rhombohedral ZnTi(BO3)2 (No. 148) was studied in r2SCAN, where its modulus of rigidity equals 84 GPa and its elastic modulus equals 216 GPa.
NaTl2Ba(BO3)3 (R3) was studied in r2SCAN, where its modulus of rigidity equals 36 GPa and its elastic modulus equals 96 GPa.
Within r2SCAN, trigonal LiCo6Ni4 (No. 164) is found to have a modulus of rigidity of 76 GPa and an elastic modulus of 198 GPa.
rhombohedral Ni7Ti9O24 (No. 146) was studied in r2SCAN, where its modulus of rigidity equals 82 GPa and its elastic modulus equals 216 GPa.